Calculations on ordered Rb0.5Na0.5ZnP [P-3m1, #164] with PET-OMat-S (machine-learned potential) yield a frequency of the lowest Γ-point optical mode (negative values denote imaginary frequencies) of 57.89 cm⁻¹, a κ_l,avg (300 K) of 2.734 W m⁻¹ K⁻¹, a lattice contribution to the thermal conductivity normal to the c axis at 300 K of 3.699 W m⁻¹ K⁻¹, a κ_L along the c axis at 300 K of 0.802 W m⁻¹ K⁻¹ and an average lattice thermal conductivity of the isotopically pure crystal at 300 K of 2.786 W m⁻¹ K⁻¹.
With PBEsol, we obtain for CdSnZn2Te4 [C2/m] a Debye temperature (elastic) of 222.4 K.
Calculations on HgCd2TeSe2 [Cm, #8] with PBEsol yield a volume per atom of 30.3 Å³ per atom.
Calculations on CdHg4Se4Te [I-4m2] with Stillinger-Weber (force field) (remark: without LO-TO splitting) yield a top zone-centre optical mode of 240 cm⁻¹.
With RPA@r²SCAN, we obtain for RbIrS2 [R3m, #160] a formation energy of -0.88 eV atom⁻¹.
With PET-MAD-S 1.6 (machine-learned potential), we obtain for Ag2InF5 [Immm, #71] a frequency of the lowest Γ-point optical mode (negative values denote imaginary frequencies) of 67.13 cm⁻¹.
With HISS, we obtain for ZrAu2Al [Fm-3m, #225] a calculated band-gap energy of 0.00 eV.
With MACE-MPA-0 (machine-learned potential), we obtain for LaRh2B2P [I4/mmm, #139] a frequency of the lowest Γ-point optical mode (negative values denote imaginary frequencies) of -46.30 cm⁻¹.